Calculations on a Zn atom (bonded to 3 O and 1 H; to 4 O without the defect; 1.73 Å from the defect) at an O vacancy holding one H (charge -1; as H on metal; the missing O was bonded to 2 Ga and 1 Zn; nearest metals Ga at 1.2 Å, Ga at 1.7 Å, Zn at 2.7 Å, Ga at 3.5 Å and Zn at 3.6 Å) in amorphous Ga-Zn oxide (Ga:Zn = 1:1) with HSE06 on r2SCAN geometries (remark: such values missed their lab check; a learned potential made the glass; metals trap two of the electrons) yield a quadrupole coupling C_Q of ⁶⁷Zn of 20.3 MHz.

With LAK on r2SCAN geometries, we obtain for a Zn atom (bonded to 4 O; 2.03 Å from the defect) at an O vacancy (charge +2; the missing O was bonded to 3 In and 1 Zn; nearest metals Zn at 2.0 Å, In at 2.4 Å, In at 2.5 Å, In at 2.6 Å and In at 3.3 Å) in amorphous In-Zn oxide (In:Zn = 2:1) (remark: such values missed their lab check; a learned potential made the glass) a quadrupole coupling C_Q of ⁶⁷Zn of -21.1 MHz.

Calculations on a Zn atom (bonded to 4 O; 3.29 Å from the defect) at an O vacancy (charge 0; the missing O was bonded to 4 Zn; nearest metals Zn at 1.5 Å, Zn at 1.6 Å, Zn at 1.9 Å, Zn at 2.2 Å and Zn at 3.1 Å) in amorphous Ga-Zn oxide (Ga:Zn = 1:2) with HSE06 on r2SCAN geometries (remark: such values missed their lab check; a learned potential made the glass; the sign means little, as η is near 1) yield a quadrupole coupling C_Q of ⁶⁷Zn of 25.7 MHz.

With HSE06 on r2SCAN geometries, we obtain for a Zn atom (bonded to 3 O; 3.40 Å from the defect) at an O vacancy holding two H (charge 0; as two H on metals; the missing O was bonded to 2 Ga and 1 Zn; nearest metals Zn at 1.7 Å, Ga at 1.9 Å, Ga at 2.1 Å, Ga at 3.1 Å and Zn at 3.3 Å) in a-InGaZnO (In:Ga:Zn = 1:2:1) (remark: such values missed their lab check; a learned potential made the glass) a quadrupole coupling C_Q of ⁶⁷Zn of 55.1 MHz.